[DFT (r2SCAN)] Ti2Ag2Cu2AlGa [P-4m2] (remark: doubtful: the cell and its end members may not have kept one structure): energy of mixing from TiAgCuAl and TiAgCuGa in the F-43m structure = -2.476 meV/atom